Computed values

Task: estimate the vdW-DF-cx result for the Zn₂TaN₃ (100) surface (Cmc2₁) (14.6 Å film) (remark: doubtful: it includes the strain energy of another functional's geometry).
Answer: E_surf 1.22 J/m^2